Calculated properties

Task: estimate the HSE06 result for an O vacancy near the interface of amorphous HfO2 on amorphous In3GaZn2O8 (6.6 Å into the amorphous In3GaZn2O8 from interface 2, at a site bonded to 1 Ga + 1 In + 1 Zn) (remark: one site in one model; a metastable level; the glass itself may hold the carrier; the defect moves or rebonds away from this site; a nearby site is lower; a lower state of another sort isn't counted; not converged with the cell's size; a lower structure may be missing; this method missed its lab check; includes rebonding).
Answer: vertical transition level relative to the a-In3GaZn2O8 valence band maximum, q = +1 → +2 0.76 eV, ionic relaxation energy in charge state +2 after a vertical transition from charge state +1 1.33 eV and mass-weighted displacement ΔQ between charge states +2 and +1 21.9 amu^½ Å